Calculations on hexagonal Pb3RuLa5 in P6_3/mcm, hexagonal (r2SCAN lattice parameters and atomic positions) with LAK yield a ⟨vF⟩ of 2.49 ×10⁵ m/s.

Calculations on the reaction O-H* + Ti(NMe2)4 → O-Ti(NMe2)3* + HNMe2 (Ti(NMe2)4 = tetrakis(dimethylamido)titanium) at a full inhibitor layer of bis(dimethylamino)dimethylsilane (bound by SiMe2(NMe2)2 + H* → SiC4H12N* + C2H7N; 2.1 per nm²), less one molecule per cell, on amorphous SiO2 with 4.1 OH per nm² (1.45 nm² cell, gas at 10 Pa) with transition-state theory on ωB97M-V//r²SCAN+rVV10 (remark: not checked against measurements; one patch of a glass that a learned potential made; the reference layer relaxed to a lower form; the slab has a lower form; with estimated vibrations) yield a lg(r_net / s⁻¹) per site, competing pathways excluded, T = 150 °C of 4.2, a lg(r_net / s⁻¹) per site, competing pathways excluded, T = 250 °C of 3.4 and a lg(r_net / s⁻¹) per site, competing pathways excluded, T = 350 °C of 2.5.